Calculated properties

Crystal & Symmetry & Case & Theory & Remark & Result \\
\hline
orthorhombic Co$_{6}$Sn$_{5}$Al & Cmmm, #65 & antiferromagnetic order between adjacent (001) planes & r2SCAN meta-GGA & - & density ρ 9.194 g/cm³; average nearest-neighbor distance 2.627 angstrom \\
monoclinic WCo$_{4}$Ir$_{4}$ & Cm, #8 & - & DFT (PBEsol) & - & DOS within ~0.2 eV of E$_{F}$ 1.187 states/eV per atom; electron spin polarization in an energy window around E$_{F}$ -11.26 %; largest local spin magnetic moment μ$_{spin}$ 0.819 μ_B \\
monoclinic Ba$_{3}$Ag$_{2}$Bi$_{4}$ & C2/m, #12 & with the lattice vectors of Ba$_{3}$Ag$_{2}$Sb$_{4}$ & DFT (PBEsol) & doubtful: a control may not isolate what it is meant to, or may not be quite as described & DOS within ~0.2 eV of E$_{F}$ 0.231 states/eV per atom \\
C4Cl4S3 & P-1 & at 3 GPa & GLLB-SC & - & electron band mass 1.53 mₑ \\